formula  case  functional  remark  result
Q³ α-cristobalite SiO$_{2}$(101) surface (4.9 SiOH nm⁻²)  band of the Hf-H stretch of HfH bonded to four O (one mode per cell) at the reacting site after the step O-Hf(OMe)3* → O-HfH(OMe)2* + H2C=O (earlier: Hf(OMe)4 monomer binds at O-H and loses OMe as MeOH), lateral cell size 1.6 nm²  PBEsol  not checked against measurements; another conformer than in r2SCAN+rVV10; the product may have lower forms  infrared intensity (per cell, field normal to the surface) 160 km/mol
(110)-oriented silicon with hydrogen surface termination outside the reaction site  band of the rock of CH3 bonded to Ga (mixed with the rock of CH3 bonded to Si; the highest in wavenumber of 3 such; one mode per cell) at the reacting site after the step Ga(CH3)3(g) → Ga(CH3)2* + CH3* (at two bonded surface atoms (bare Si and bare Si)), lateral cell size 1.3 nm²  PBEsol  not checked against measurements; the product may have lower forms; rough, from few k-points  infrared intensity (per cell, summed over both in-plane directions) 230 km/mol